Simulation summary

When a regular Ga-O bond near the interface of amorphous SiO2 on β-Ga2O3(-201) (0.0 Å into the β-Ga2O3 from interface 1, total charge 0, reaction: Ga-O + HCl → Ga-Cl + H-O) is calculated with HISS (remark: one path at one site in one model; the bonds that change differ from those named; not checked against measurements), the initial-state energy relative to the isolated neutral site and gas-phase HCl is 0.55 eV, the ΔE_TS vs. neutral site + HCl(g) is 2.04 eV and the final-state energy relative to the isolated neutral site and gas-phase HCl is 0.31 eV.

When a regular Si–O bond near the interface of a HfO2/SiO2/Si0.75Ge0.25(001) stack (Si0.75Ge0.25 strained to Si) (0.5 Å into the amorphous SiO2 from interface 1, the upper (001) face of Si0.75Ge0.25 against SiO2, total charge 0, reaction: Si-O + HCl → Si-Cl + H-O) is calculated with RPBE (remark: one path at one site in one model; not checked against measurements), the initial-state energy relative to the isolated neutral site and gas-phase HCl is 1.31 eV, the ΔE_TS vs. neutral site + HCl(g) is 2.00 eV and the final-state energy relative to the isolated neutral site and gas-phase HCl is 1.60 eV.

When a normal Al–O bond near the Al2O3/In0.5Ga0.5As interface on the As-terminated (001) face (1.0 Å into the amorphous Al2O3 from interface 1, the upper As-terminated (001) face of In0.5Ga0.5As against Al2O3, total charge 0, reaction: Al-O + HCl → Al-Cl + H-O) is calculated with RPBE (remark: one path at one site in one model; the bonds that change differ from those named; an end point may not be fully relaxed; the path dips below its start; not checked against measurements), the initial-state energy relative to the isolated neutral site and gas-phase HCl is 1.57 eV.